At the r2SCAN+rVV10 level, monoclinic Sn$_{5}$MnSe$_{6}$ in C2/m, no. 12 shows an elastic constant (C44) of 44.3 GPa, an elastic constant (C55) of 45.6 GPa, an elastic constant (C66) of 26.6 GPa, an elastic constant (C15) of -19.9 GPa, an elastic constant (C25) of 20.5 GPa and an elastic constant (C35) of 0.6 GPa.
At the r²SCAN level, orthorhombic ZnSiN$_{2}$ shows an elastic constant (C44) of 120 GPa, an elastic constant (C55) of 102 GPa and an elastic constant (C66) of 134 GPa.
At the r²SCAN level, rhombohedral ZnAgPdLa in R3m, no. 160 shows an elastic constant (C11) of 125 GPa, an elastic constant (C12) of 66.3 GPa, an elastic constant (C13) of 55.7 GPa, an elastic constant (C33) of 95.7 GPa, an elastic constant (C44) of 23.4 GPa and an elastic constant (C14) of 1.4 GPa.
According to r²SCAN, orthorhombic V$_{6}$SiC$_{4}$ in Cmcm, no. 63 has an elastic constant (C11) of 448 GPa, an elastic constant (C12) of 174 GPa, an elastic constant (C13) of 154 GPa, an elastic constant (C22) of 419 GPa, an elastic constant (C23) of 156 GPa and an elastic constant (C33) of 446 GPa.
At the r²SCAN level, monoclinic Ga$_{4}$SiO$_{8}$ in C2/m, no. 12 shows an elastic constant (C44) of 90.3 GPa, an elastic constant (C55) of 76.4 GPa, an elastic constant (C66) of 99.1 GPa, an elastic constant (C15) of -28.6 GPa, an elastic constant (C25) of -9.2 GPa and an elastic constant (C35) of -15.5 GPa.
At the r²SCAN level, monoclinic Al$_{2}$GaInO$_{6}$ in C2/c, no. 15 shows an elastic constant (C11) of 228 GPa, an elastic constant (C12) of 71.8 GPa, an elastic constant (C13) of 66.0 GPa, an elastic constant (C22) of 188 GPa, an elastic constant (C23) of 105 GPa and an elastic constant (C33) of 232 GPa.
According to r2SCAN+U, trigonal CrScTeO$_{6}$ in P-31c, no. 163 has an elastic constant (C11) of 346 GPa, an elastic constant (C12) of 140 GPa, an elastic constant (C13) of 116 GPa, an elastic constant (C33) of 221 GPa, an elastic constant (C44) of 104 GPa and an elastic constant (C15) of 7.0 GPa.
According to r²SCAN, La2Pd6As3 in P-62m has an elastic constant (C11) of 172 GPa, an elastic constant (C12) of 95.4 GPa, an elastic constant (C13) of 90.0 GPa, an elastic constant (C33) of 160 GPa and an elastic constant (C44) of 41.8 GPa.
According to r²SCAN, Ti4Fe2Ga5 in P2/m has an elastic constant (C44) of 77.3 GPa, an elastic constant (C55) of 59.7 GPa, an elastic constant (C66) of 90.5 GPa, an elastic constant (C15) of -22.5 GPa, an elastic constant (C25) of 2.9 GPa and an elastic constant (C35) of 11.2 GPa.
At the r²SCAN level, Ag2MgCr2O8 in Amm2 shows an elastic constant (C11) of 115 GPa, an elastic constant (C12) of 45.2 GPa, an elastic constant (C13) of 59.8 GPa, an elastic constant (C22) of 85.5 GPa, an elastic constant (C23) of 41.8 GPa and an elastic constant (C33) of 95.8 GPa.
At the r²SCAN level, Rb3GaO3 in C2/m shows an elastic constant (C46) of 8.0 GPa.
According to r²SCAN, hexagonal YCaNaH$_{6}$ in P-6, no. 174 has an elastic constant (C11) of 89.2 GPa, an elastic constant (C12) of 25.2 GPa, an elastic constant (C13) of 21.9 GPa, an elastic constant (C33) of 132 GPa and an elastic constant (C44) of 39.4 GPa.
According to r2SCAN+rVV10, monoclinic VOF$_{3}$ in P2$_{1}$/c, no. 14 has an elastic constant (C11) of 30.5 GPa, an elastic constant (C12) of 11.6 GPa, an elastic constant (C13) of 18.3 GPa, an elastic constant (C22) of 28.5 GPa, an elastic constant (C23) of 9.8 GPa and an elastic constant (C33) of 62.1 GPa.
According to r²SCAN, orthorhombic Zn$_{2}$CuPt in Pmmn, no. 59 has an elastic constant (C11) of 249 GPa, an elastic constant (C12) of 114 GPa, an elastic constant (C13) of 112 GPa, an elastic constant (C22) of 219 GPa, an elastic constant (C23) of 143 GPa and an elastic constant (C33) of 226 GPa.
At the r²SCAN level, Sr2NiPtAl4 in Amm2 shows an elastic constant (C44) of 28.4 GPa, an elastic constant (C55) of 31.7 GPa and an elastic constant (C66) of 67.6 GPa.
At the r²SCAN level, monoclinic Cu$_{2}$Sr$_{3}$Si$_{2}$ in C2/m, no. 12 shows an elastic constant (C44) of 22.0 GPa, an elastic constant (C55) of 27.0 GPa, an elastic constant (C66) of 19.9 GPa, an elastic constant (C15) of 3.9 GPa, an elastic constant (C25) of 3.8 GPa and an elastic constant (C35) of 7.4 GPa.
According to r2SCAN+rVV10, C14H10N6 in P-1 has an elastic constant (C44) of 5.5 GPa, an elastic constant (C55) of 4.3 GPa, an elastic constant (C66) of 8.1 GPa, an elastic constant (C14) of 0.9 GPa, an elastic constant (C15) of -1.6 GPa and an elastic constant (C16) of 0.3 GPa.
According to r²SCAN, orthorhombic CuYOS in Pmmn, no. 59 has an elastic constant (C11) of 188 GPa, an elastic constant (C12) of 65.6 GPa, an elastic constant (C13) of 72.7 GPa, an elastic constant (C22) of 177 GPa, an elastic constant (C23) of 75.2 GPa and an elastic constant (C33) of 147 GPa.
According to r²SCAN, Ca3Mg4 in I4/mmm has an elastic constant (C11) of 42.1 GPa, an elastic constant (C12) of 15.7 GPa, an elastic constant (C13) of 22.9 GPa, an elastic constant (C33) of 39.9 GPa, an elastic constant (C44) of 28.0 GPa and an elastic constant (C66) of 26.6 GPa.
At the r²SCAN level, SrRu3O9 in P21/m shows an elastic constant (C46) of 5.4 GPa.
According to r²SCAN, monoclinic Bi$_{4}$O$_{5}$Br$_{2}$ in P2$_{1}$, no. 4 has an elastic constant (C46) of 2.9 GPa.
According to r²SCAN, orthorhombic Al$_{2}$Ga$_{3}$Ti$_{3}$ in Pmmm, no. 47 has an elastic constant (C11) of 210 GPa, an elastic constant (C12) of 74.4 GPa, an elastic constant (C13) of 78.8 GPa, an elastic constant (C22) of 201 GPa, an elastic constant (C23) of 67.5 GPa and an elastic constant (C33) of 213 GPa.
According to r²SCAN, Mg6RhPd2 in P-3m1 has an elastic constant (C11) of 138 GPa, an elastic constant (C12) of 60.7 GPa, an elastic constant (C13) of 34.6 GPa, an elastic constant (C33) of 143 GPa, an elastic constant (C44) of 20.5 GPa and an elastic constant (C14) of -17.9 GPa.
At the r²SCAN level, tetragonal Pd$_{2}$Ta$_{5}$ in I4/mmm, no. 139 shows an elastic constant (C11) of 280 GPa, an elastic constant (C12) of 187 GPa, an elastic constant (C13) of 170 GPa, an elastic constant (C33) of 274 GPa, an elastic constant (C44) of 90.0 GPa and an elastic constant (C66) of 104 GPa.